Calculated properties

ωB97X-D3(BJ) predicts that gaseous Ir(NMe2)3⁺ (doublet, cation of: tris(dimethylamido)iridium) has an energy of zero-point vibrations of 6.761 eV.

ωB97X-D3(BJ) gives gaseous LaH(NHMe)2⁻ (doublet, anion of: hydridobis(methylamido)lanthanum) an energy of zero-point vibrations of 2.944 eV.